Formula  Symmetry  Method  ΔHf [eV per atom]
Tl2MgSiS4  I-42m  r2SCAN  -0.9